Computed values

Ga0.3125In0.6875As/In0.875Al0.125As0.25P0.75 interface on In0.5Al0.5As(001) by HSE06 + SOC -> electron barrier from the first layer into the second 0.463 eV, hole barrier from the first layer into the second 0.418 eV, theoretical first layer's gap 0.479 eV, theoretical second layer's gap 1.36 eV
Ga0.875In0.125As/Al0.875In0.125As interface on InP(001) by HSE06 + SOC -> electron barrier from the first layer into the second 0.587 eV, hole barrier from the first layer into the second 0.475 eV, theoretical first layer's gap 0.616 eV, theoretical second layer's gap 1.68 eV